Computed values

Compound; System; Method; Remark; Bond dissociation energy at 0 K [eV]
loss of NH3 from SnF4(NH3) to give SnF4 in the gas phase; -; r²SCAN-D4//ωB97X-D3(BJ); not checked against measurements; 1.23
the gas-phase dissociation AsN → As + N; parent molecule: arsenic mononitride; CCSD(T)//ωB97X-D3(BJ); not checked against measurements; 4.75
gas-phase dissociation GaCl3(NMe3) → GaCl2(NMe3) + Cl; -; ωB97M-V//ωB97X-D3(BJ); not checked against measurements; 4.56
gas-phase dissociation SiMe2(CF3) → SiMe(CF3) + CH3; -; r²SCAN-D4//ωB97X-D3(BJ); not checked against measurements; 2.84
the gas-phase dissociation MoCl(NH2) → Mo(NH2) + Cl; -; r²SCAN-D4//ωB97X-D3(BJ); "not checked against measurements; a structure keeps a stray imaginary mode"; 4.46
gas-phase dissociation TaCl4(OEt) → TaCl4 + OEt; -; ωB97M-V//ωB97X-D3(BJ); "not checked against measurements; a structure keeps a stray imaginary mode"; 3.97
the gas-phase dissociation Si(OEt)4 → Si(OEt)3 + OEt; -; r²SCAN-D4//ωB97X-D3(BJ); "not checked against measurements; a structure keeps a stray imaginary mode"; 4.94
loss of SH from WCl5(SH) to give WCl5 in the gas phase; -; PBE0-D3(BJ)//ωB97X-D3(BJ); not checked against measurements; 1.44
gas-phase dissociation Ru(dmae) → Ru + dmae; dmae: 2-dimethylaminoethoxo; r²SCAN-D4//ωB97X-D3(BJ); "not checked against measurements; a ground state's spin is unsure; an atom's spin-orbit lowering may be too small"; 3.05
gas-phase dissociation InH2(SiMe3) → InH(SiMe3) + H; -; CCSD(T)//ωB97X-D3(BJ); not checked against measurements; 2.96
the gas-phase dissociation HfCp(NH2)3 → Hf(NH2)3 + Cp; -; r²SCAN-D4//ωB97X-D3(BJ); not checked against measurements; 4.11
gas-phase dissociation MoOCl(NMe2) → MoCl(NMe2) + O; -; B2GP-PLYP-D3(BJ)//ωB97X-D3(BJ); "not checked against measurements; a ground state's spin is unsure"; 6.74
the gas-phase dissociation AlF(OH)2 → AlF(OH) + OH; -; CCSD(T)//ωB97X-D3(BJ); not checked against measurements; 5.53
the gas-phase dissociation Si(vinyl)F → SiF + C2H3; -; ωB97M-V//ωB97X-D3(BJ); not checked against measurements; 3.72
the gas-phase dissociation n-C3F7OCH3 → CF3CF2CF2OCH2 + H; parent molecule: heptafluoropropyl methyl ether; r²SCAN-D4//ωB97X-D3(BJ); not checked against measurements; 4.07
gas-phase dissociation CH2NMe2 → NMe2 + CH2; parent molecule: dimethylaminomethyl radical; CCSD(T)//ωB97X-D3(BJ); not checked against measurements; 4.08
Cl atom loss from gaseous SiHFCl to form SiHF; -; B2GP-PLYP-D3(BJ)//ωB97X-D3(BJ); not checked against measurements; 3.40
gas-phase dissociation MoCp2(OMe)2 → MoCp2(OMe) + OCH3; -; r²SCAN-D4//ωB97X-D3(BJ); not checked against measurements; 2.36
gas-phase dissociation GeMe2(NH2) → GeMe(NH2) + CH3; -; PBE0-D3(BJ)//ωB97X-D3(BJ); not checked against measurements; 1.55
O atom loss from gaseous SeOCl to form SeCl; -; ωB97M-V//ωB97X-D3(BJ); not checked against measurements; 3.84
the gas-phase dissociation CF3CH2I → CH2ICF2 + F; parent molecule: 1,1,1-trifluoro-2-iodoethane; CCSD(T)//ωB97X-D3(BJ); not checked against measurements; 5.22
dissociation of gaseous BeS into Be and S atoms; -; B2GP-PLYP-D3(BJ)//ωB97X-D3(BJ); not checked against measurements; 3.26
gas-phase dissociation Al(OiPr)2 → Al(OiPr) + OiPr; -; CCSD(T)//ωB97X-D3(BJ); not checked against measurements; 2.84
O atom loss from gaseous ZrOBr2 to form ZrBr2; -; CCSD(T)//ωB97X-D3(BJ); not checked against measurements; 7.73